Simulation summary

DFT (PBE) run on Rb2KCrF6 [Fm-3m] finished: ρ = 3.46 g/cm³, formation energy ΔEcp relative to the most competing phases = -12 meV atom⁻¹, atomization energy per atom = 4.17 eV/atom
r2SCAN meta-GGA run on Sc3SbTe3 [#38] finished: ρ = 5.27 g/cm³, formation energy ΔEcp relative to the most competing phases = 34 meV atom⁻¹, atomization energy per atom = 4.38 eV/atom, DOS at EF = 0.06 per eV per atom
r2SCAN+rVV10 run on Ba3Sn2O4Te3 [#160] finished: ρ = 5.52 g/cm³, formation energy ΔEcp relative to the most competing phases = 113 meV atom⁻¹, atomization energy per atom = 4.65 eV/atom
r2SCAN+D4 run on GeSeS [#6] finished: ρ = 4.12 g/cm³, formation energy ΔEcp relative to the most competing phases = 50 meV atom⁻¹; vs expt.: GeSeS (β): density 3.6 g/cm³ (phase obtained by shock compression)
r2SCAN+rVV10 run on BeAlReO6 [#113] finished: ρ = 5.19 g/cm³, atomization energy per atom = 6.00 eV/atom
DFT (PBE) run on Gd6C3Cl5 [#12] finished: ρ = 6.10 g/cm³, atomization energy per atom = 5.18 eV/atom, DOS at EF = 0.20 per eV per atom
r2SCAN meta-GGA run on ε-titanium monoxide finished: ρ = 5.17 g/cm³, formation energy ΔEcp relative to the most competing phases = -85 meV atom⁻¹, atomization energy per atom = 6.57 eV/atom, DOS at EF = 0.09 per eV per atom; vs expt.: TiO (cubic NaCl type, Fm-3m): density 4.88 g/cm³; TiO (cubic, Fm-3m): cohesive energy 6.4335 eV per atom (0 K)
r2SCAN+U run on LiMnRuBr6 [#149] finished: ρ = 4.35 g/cm³, formation energy ΔEcp relative to the most competing phases = 7 meV atom⁻¹
r2SCAN meta-GGA run on YbPt2Si2 [#129] finished: ρ = 12.05 g/cm³, formation energy ΔEcp relative to the most competing phases = -73 meV atom⁻¹, atomization energy per atom = 5.63 eV/atom, DOS at EF = 0.64 per eV per atom
r2SCAN meta-GGA run on SmIr2P2 [#5] finished: ρ = 11.00 g/cm³, DOS at EF = 0.271 per eV per atom
DFT (PBE) run on CaNiC2 [#9] finished: ρ = 4.01 g/cm³, formation energy ΔEcp relative to the most competing phases = -37 meV atom⁻¹, atomization energy per atom = 5.78 eV/atom
r2SCAN+rVV10 run on laurionite-type strontium hydroxide iodide finished: ρ = 4.43 g/cm³, formation energy ΔEcp relative to the most competing phases = -77 meV atom⁻¹, atomization energy per atom = 4.21 eV/atom